Computed values

| Crystal | Functional | Remark | Thermochemical onset at 0 K [eV] |
|---|---|---|---|
| the gas-phase dissociative electron attachment e⁻ + SiH3Br → SiH2Br + H⁻ | PBE0-D3(BJ)//ωB97X-D3(BJ) | not checked against measurements | 3.07 |
| the gas-phase dissociative ionization e⁻ + MoO2(NEt2) → MoO(NEt2)⁺ (rearranged) + O + 2 e⁻ | B2GP-PLYP-D3(BJ)//ωB97X-D3(BJ) | not checked against measurements | 13.47 |